Simulation summary

Pd5In in Cmmm / HSE / calculated band gap: 0.00 eV
GaAl2P3 in Cmc21, No. 36 / LMBJ / calculated band gap: 2.49 eV